rhombohedral LaCu [R3̄m] by SevenNet-l3i5 (machine-learned potential) => ΔE_f -0.22 eV/atom
Ti2FeIr2PdAl2 [P-4m2] by LAK => net magnetization 0.11 Bohr magnetons per atom
monoclinic Cs₅H₃F₂ [C2/m], -2.4% isotropic strain within the (001) plane by HSE => computed energy gap 3.88 eV
Mg3Hf2TiIr3Al3 [Imm2], +1.5% biaxial strain in the (001) plane, other dimensions held by GGA-PBEsol (remark: without LO-TO splitting) => highest phonon wavenumber at q = 0 (without LO–TO splitting) 371 cm⁻¹
RbHgInBr6 [P312] by GGA-PBEsol (remark: doubtful) => hole effective mass (harmonic mean over directions) 2.838 m0
tetragonal PtPdSn₄ [P4/mmm] by GGA-PBEsol => frequency of the lowest Γ-point optical mode (negative values denote imaginary frequencies) 67.74 cm⁻¹
MgCd2S3 [Immm] by r2SCAN+rVV10 => volume per atom 19.3 Å3/atom
rhombohedral TiTa₄ [R3̄m], (0001) plane strained biaxially by -3.6%, remaining dimensions unchanged by r²SCAN => DOS within ~0.2 eV of E_F 1.410 states/eV per atom, strain energy E_s 65.10 meV per atom, half-trace of the in-plane stress tensor (compression negative) -17.57 GPa
tetragonal Hf₂WRu [P4/mmm] by WC => DOS within ~0.2 eV of E_F 0.780 states/eV per atom, average Fermi velocity 5.365 10⁵ m/s
tetragonal Fe₄Al₃Ge [P4/mmm] by GGA-PBEsol => ΔE_f -0.32 eV/atom
MnGa2S2Se2 [P1] by PBEsol+SOC => largest local magnetic moment (spin contribution) 4.245 Bohr magnetons, largest single-atom μ_orb (magnitude) 0.010 Bohr magnetons
orthorhombic Li₂ZrO₃ [Cmmm] by HSE => lattice constant a 4.190 angstrom, b 9.499 angstrom, c-axis length 3.219 angstrom, density 3.969 g/cc, mean NN distance 1.976 angstrom [experiment: Li2ZrO3 (C2/c): density 4.15 g/cm³]
MgCd7Te8 [P3m1] by GGA-PBEsol => frequency of the lowest Γ-point optical mode (negative values denote imaginary frequencies) 26.70 cm⁻¹, average lattice thermal conductivity at room temperature 3.660 W/m·K, lattice thermal conductivity κ_⊥ (normal to c) at room temperature 3.476 W/m·K, κ_L along the c axis at room temperature 4.029 W/m·K, direction-averaged lattice contribution to the thermal conductivity at room temperature with every element isotopically pure 3.700 W/m·K
hexagonal VAuAl [P6₃/mmc] by GGA-PBEsol (remark: not the ground state) => net magnetization 0.46 Bohr magnetons per atom
orthorhombic Ti₂WSi₆ [C222] by HSE => computed energy gap 0.00 eV
tetragonal BaAu₂BP [I4mm] by r²SCAN => volume per atom 22.9 Å3/atom
tetragonal Na₂MgPbSe₄ [I4̄], 1 GPa by PET-OMAD-S (machine-learned potential) (remark: doubtful: it relaxed to a cell whose proportions differ from the given one's by over 8%; without LO-TO splitting) => highest phonon wavenumber at q = 0 (without LO–TO splitting) 315 cm⁻¹
triclinic CdInAlSe₃Te [P1] by r²SCAN => computed direct band gap 1.754 eV
rhombohedral BaZnS₂ [R3̄m] by GGA-PBEsol => electron band mass 0.39 m0
K2HfCl2I4 [C2/m] by SevenNet-0 (machine-learned potential) => volume per atom 39.8 Å3/atom
orthorhombic Au₃Cu₅ [Cmmm], -1.2% isotropic strain within the (001) plane by LDA => DOS within ~0.2 eV of E_F 0.313 states/eV per atom
monoclinic Cu₄Mg₂SiGeS₈ [Pm] by HSE => volume per atom 19.3 Å3/atom
monoclinic MoV₂N [C2/m] by PBEsol+DMFT => maximum dynamically screened moment of a d shell in the paramagnetic state 0.179 Bohr magnetons, largest unscreened (instantaneous) d-shell local moment 1.807 Bohr magnetons, quasiparticle mass enhancement 1.259
RbNaTeCl6 [P312], -3.6% uniaxial strain along [1-100], other dimensions held by r2SCAN+D3(BJ) => orientationally averaged electronic relative permittivity ε_r,∞ 2.921, direction-averaged n(0) 1.709
rhombohedral Sr₂AuP [R3̄m] by M06-SX => computed direct band gap 1.070 eV, hole effective mass (harmonic mean over directions) 0.689 m0
orthorhombic GaAl₂P₂N [Imm2] by evGW0@r2SCAN => computed energy gap 1.90 eV
monoclinic InGaBAlP₄ [Pm] by r²SCAN => ΔE_f -0.29 eV/atom
tetragonal CaPd₂Ag₄ [I4/mmm] by HSE => elastic constant C33 153.8 GPa, elastic constant C44 22.79 GPa, ν (Hill average) 0.359, aggregate compressional wave velocity V_P 3.788 km/s, speed of sound (shear waves, polycrystal) 1.776 km/s, θ_D from the mean sound velocity 223.4 K
trigonal V₂MoS₅Te [P3m1], constrained to the W₂MoS₅Te lattice by HSE06+D3(BJ) => computed energy gap 0.00 eV
monoclinic ordered GeS₁.₅Se₀.₅ [Cm] by optB88-vdW => electron band mass 0.56 m0
monoclinic Cu₂HgSnSe₂STe [Cm] by r2SCAN+SOC => DOS within ~0.4 eV of E_F 0.113 states/eV per atom, ΔH_mix relative to Cu₂HgSnSe₃Te (Cm) and Cu₂HgSnS₃Te (Cm) -3.695 meV per atom
TaNi5 [Cmmm], -1.5% biaxial strain in the (001) plane by HSE => computed energy gap 0.00 eV